HgAu2S2 [I-42d] by r2SCAN+rVV10 => magnetic moment per atom 0.00 μB per atom
Rb2BaHfSi2O8 [P-3m1] by HSE => magnetic moment per atom 0.00 μB per atom
Cs2PdTeO5 [C2/m] by r²SCAN => magnetic moment per atom 0.00 μB per atom
Al3SeS2Cl3 [Pmn21] by r2SCAN+rVV10 => magnetic moment per atom 0.00 μB per atom
NaH2F3 [P-1] by r2SCAN+rVV10 => magnetic moment per atom 0.00 μB per atom
KCr3S5 [C2/m] by GGA-PBE => magnetic moment per atom 0.00 μB per atom
BaVMnH6 [Ima2] by r²SCAN => magnetic moment per atom 0.00 μB per atom
Rb2NbVBr6 [P-3m1] by r2SCAN+U+rVV10 => magnetic moment per atom 0.00 μB per atom
AgScSe2 [I41md] by r2SCAN+rVV10 => magnetic moment per atom 0.00 μB per atom
Cu3HgS8 [R-3] by r2SCAN+rVV10 => magnetic moment per atom 0.00 μB per atom
Ba3Ca2Sb3 [P63/mcm] by GGA-PBE => magnetic moment per atom 0.12 μB per atom
BaMg2(PO4)2 [R-3] by r²SCAN => magnetic moment per atom 0.00 μB per atom
PdZr2O5 [Cmmm] by r²SCAN => magnetic moment per atom 0.00 μB per atom
Gd3FeAl5 [P-3m1] by r²SCAN => magnetic moment per atom 2.25 μB per atom
NiPtSi [Pnma] by r²SCAN => magnetic moment per atom 0.00 μB per atom
K3VO4 (potassium orthovanadate) [P213] by r²SCAN => magnetic moment per atom 0.00 μB per atom